Computed values

With r2SCAN + T-matrix and Boltzmann transport, we obtain for Re on C's site in 4H-SiC (P63mc) (4H polytype, quasi-cubic (k) C site, charge +3, Re relaxed off the site, no free-carrier scattering, 1e20 defects/cm³, averaged over directions) (remark: this method missed its lab check on dopants that give free carriers; the defect's scattering is probably a little low) a reduction of the lattice thermal conductivity at 300 K of 77 % and an added thermal resistivity at 300 K of 7.9 m K/kW.